Calculations on the magnesium-yttrium pair (Mg_Al–Y_Al) in alpha-aluminum oxide (lowest-energy structure taken separately for each charge) with DFT-HSE06 (remark: the supercell may bias an open shell's anisotropy; not checked against measurements) yield a formation energy sensitivity to equibiaxial tensile strain in the (001) plane for the defect with charge 0, ∂E_form/∂ε of -508 meV/%, a minimum ∂E_form/∂ε over orientations, uniaxial tension along [100] with lateral relaxation, charge state 0 of -216 meV/% and a dE_f/dε for uniaxial stress ∥ [100] (ε > 0 in tension, q = 0, max. over orientations) of -150 meV/%.